| compound | case | functional | remark | log10 of the net rate per site in s⁻¹, ignoring competing reactions (150 °C) | log10 of the net rate per site in s⁻¹, ignoring competing reactions (250 °C) | log10 of the net rate per site in s⁻¹, ignoring competing reactions (350 °C) | log10 of the net rate per site in s⁻¹, ignoring competing reactions (450 °C) |
|---|---|---|---|---|---|---|---|
| a-HfO2 slab with 6.7 surface OH per nm² | reaction O-H* + Hf(OiPr)4 → O-Hf(OiPr)3* + iPrOH (Hf(OiPr)4 = tetraisopropoxohafnium), 10 Pa gas pressure, 2.39 nm² cell | transition-state theory on r2SCAN+rVV10 | this method missed its lab check on sticking probabilities; one patch of a glass that a learned potential made | -0.3 | 3.0 | 4.0 | 4.0 |